At the ωB97X-D3(BJ) level, gaseous Ru(acac)2(cod)⁺ (doublet, cation of: bis(acetylacetonato)(1,5-cyclooctadiene)ruthenium) shows a largest O-Ru-cod angle of 135 degrees.
At the r2SCAN on HSE06 geometries level, N on O's site next to N on O's site in cubic Y2O3 (space group Ia-3) (charge +1, spin 1/2, about C2 symmetry, nucleus: N with 1 N at 1.38 Å and 3 Y at 2.27 to 2.48 Å, part of the defect and with the most spin, mean of 2 alike) shows a ¹⁴N nuclear quadrupole coupling constant of -4.30 MHz and a Voronoi spin population of the atom of 0.442 electrons.